Computed values

formula & space group & system & method & remark & result \\
\hline
monoclinic (P21/c) HfO$_{2}$ with Al on 6.25% and Sc on 6.25% of cation sites and compensating vacancies on 3.12% of O sites & - & stress-free, one quasi-random Hf28Al2Sc2O62 cell & HSE & not checked against measurements & calculated E$_{gap}$ (counting any defect levels) 5.34 eV \\
monoclinic zirconium(IV) oxide & - & Ge$_{Zr}$, net spin 0 μB at charge 0 and 1 μB at charge -1 & DD-r2SCAN & one charge is never the lowest (negative U); the host also self-traps holes; from an extrapolated curve; such barriers missed their lab check, and real ones can be far lower & Marcus barrier for valence-band hole capture by the -1 charge state 0.75 eV \\
4H-carborundum & - & Cl$_{C}$, in its lowest form at each charge & HSE & not checked against measurements & formation energy relative to the unstrained crystal at -1.5% hydrostatic volume strain, charge +3, Fermi energy at the valence band edge 218 meV; formation energy relative to the unstrained crystal at +1.5% hydrostatic volume strain, charge +3, Fermi energy at the valence band edge -218 meV; strain-induced shift in formation energy under -2% in-plane biaxial strain on (001), q = +3, E$_{F}$ = E$_{VBM}$ 805 meV; strain-induced shift in formation energy under +2% in-plane biaxial strain on (001), q = +3, E$_{F}$ = E$_{VBM}$ -290 meV; formation enthalpy change of the defect in charge state +3 with uniaxial loading along [100] to -1% strain, preferred orientation, Fermi energy at the valence-band edge 312 meV; formation enthalpy change of the defect in charge state +3 with uniaxial loading along [100] to +1% strain, preferred orientation, Fermi energy at the valence-band edge -6 meV \\
α-cristobalite SiO2(101) with 4.9 F per nm² & - & etch step (*O)3SiF + HF(g) + NH3(g) → (*O)2SiF2 + *OH + NH3(g) (HF breaking the Si-O back bond, with NH3 as the proton's relay), 1.63 nm² cell & HSE06-D3(BJ)//r2SCAN+rVV10 & the saddle covers only a later part of the step & calculated electronic gap of the thin slab model at the TS geometry, counting surface states 6.95 eV \\
monoclinic HfO2 & P21/c & Ti on Hf's site next to a vacancy of O, charge 0, spin 1, on the O site with 3 Hf at a mean 2.08 Å, about C1 symmetry, nucleus: Ti with 6 O at 2.04 to 2.26 Å, part of the defect and with the most spin & HSE & - & net spin within the atom's Voronoi cell 1.280 electrons; N$_{s}$↑ − N$_{s}$↓ in the atom's PAW sphere 0.015 electrons; site-projected net spin of p character (PAW sphere) 0.018 electrons; d-orbital spin population in the atom's PAW sphere 1.072 electrons \\
GaN with Si$_{3}$N$_{4}$ films on its polar faces & - & N atom (bonded to 1 H at 1.02 Å and 2 Si at 1.77 to 1.80 Å; 1.8 Å into the amorphous Si3N4 from the interface at the N face (000-1) of GaN) in a stack & r2SCAN ΔSCF on HSE06 geometries & atoms' shifts narrowly missed their lab check; one small model of the interface; includes this model's interface dipole & core-level shift (CLS) of N 1s from its mean binding energy at interior sites of the GaN 0.80 eV \\
Mo at the coincidence interface of Rh(111) with β-Si3N4(0001) & - & one solute atom per 1.56 nm², matched at 25:3 surface cells, rotated by 30°, Si3N4 strained by 2% and 2% & RPBE & the same calculation in r2SCAN missed its lab check; an idealized interface, with no sites tried inside the Si3N4; includes a transfer of charge that parted faces wouldn't have & Rice-Wang change in work of separation per solute atom, solute on the Si$_{3}$N$_{4}$ fracture surface (negative if embrittling) 2.46 eV \\
sinoite (disilicon dinitride oxide) & - & P$_{Si}$, charge 0, spin 1/2, about C1 symmetry, nucleus: Si with 1 O at 1.62 Å and 3 N at 1.71 to 1.73 Å, 3.02 Å from the atom with the most spin & PBEsol on HSE06 geometries & this charge is never the stable one & net spin within the atom's Voronoi cell 0.014 electrons \\
amorphous Si$_{3}$N$_{4}$ with 4.3 NH$_{2}$ and 4.3 NH per 100 Å² of surface & - & reaction RuO4 → RuO4* (in which the surface's Si-N bond parts) at a full inhibitor layer of pivalic acid (bound by tBuCOOH + NH2* → C5H9O2* + NH3; 3.4 per nm²), 1.16 nm² cell & HSE06-D3(BJ)//r2SCAN+rVV10 & not checked against measurements; a structure isn't fully relaxed; from a constrained structure, not a true saddle; its edge-sharing tetrahedra may be unusually reactive; its electronic state is in doubt; one patch of a glass that a learned potential made; other bonds change too; the slab has a lower form & E$_{TS}$ − E$_{IS}$, with the adsorbed state as initial state (IS) 2.71 eV \\
reaction Mo(NH2)(Cp)* → Mo(Cp)* + NH2* on Mo/N-terminated β-Mo2N(001) & - & - & r2SCAN+rVV10//rev-vdW-DF2 & this method puts whole depositions too far uphill & reaction energy relative to isolated adsorbed species, without coadsorbate interactions 0.44 eV \\
gas-phase reaction NCCHO → NCCO + H & - & - & a collision-limit estimate on ωB97M-V//PBE0-D3(BJ) with Lindemann falloff & not checked against measurements & log10 of the upper-bound first-order rate constant (s⁻¹) at 300 °C under 100 Pa of N$_{2}$ -20.3 \\
interstitial N at the coincidence interface of tetragonal MoSi2(110) with two sheets of graphene & - & one solute atom per 0.71 nm², matched at 4:13 surface cells, rotated by 13.9°, graphene strained by 2.1% and 1.8% & r2SCAN+rVV10 & not checked against measurements; an idealized interface, with no sites tried inside the graphene & segregation energy for the energetically preferred site, interstitial solute in bulk MoSi$_{2}$ as reference (negative = stable segregation) -4.49 eV \\
dissociative electron attachment to gas-phase GeH$_{2}$(GeH$_{3}$) producing GeH$_{2}$⁻ and GeH$_{3}$ & - & - & r2SCAN-D4//ωB97X-D3(BJ) & not checked against measurements & thermochemical reaction threshold ΔE(0 K) 0.77 eV \\
amorphous InGaZnO4 (cooled at 3 K/ps) & - & O atom (bonded to 3 In and 1 Zn; 3.46 Å from the defect) at an O vacancy (charge 0; the missing O was bonded to 1 In, 1 Ga and 2 Zn; nearest metals Ga at 1.6 Å, Zn at 1.9 Å, Zn at 2.5 Å, In at 2.5 Å and Ga at 3.5 Å) & r²SCAN & such values missed their lab check; a learned potential made the glass; the sign means little, as η is near 1 & C_Q(¹⁷O) 2.09 MHz; quadrupole asymmetry parameter η 0.95 \\
Ru (0001), bare & - & reaction Ti(NMe2)4 → Ti(NMe2)3* + NMe2* (Ti(NMe2)4 = tetrakis(dimethylamido)titanium) at a full inhibitor layer of bis(dimethylamino)dimethylsilane (bound by SiMe2(NMe2)2 → SiC6H17N2* + ½ H2; 1.9 per nm²), less one molecule per cell,, 1.57 nm² cell & rev-vdW-DF2//r2SCAN+rVV10 & not checked against measurements; the inhibitors move aside, over an unknown barrier; the top may be a constrained point on the way into the layer & E$_{TS}$ relative to the separated reactants 0.06 eV; ΔE‡ shift of the TS level by the inhibitor (inhibited − uninhibited, best site on each) 2.37 eV \\
hexagonal RhTe (rhodium monotelluride) & P6$_{3}$/mmc, No. 194 & (11-20) top surface, current in that plane and perpendicular to [0001], single crystal with fully diffuse surfaces & r2SCAN + a Boltzmann size-effect model & not checked against measurements; its bulk resistivity comes from a calculation that missed its lab check & square-wire resistivity at 295 K and 5 nm linewidth 57.0 uOhm cm; square-wire resistivity at 295 K and 10 nm linewidth 41.9 uOhm cm; square-wire resistivity at 295 K and 20 nm linewidth 34.6 uOhm cm \\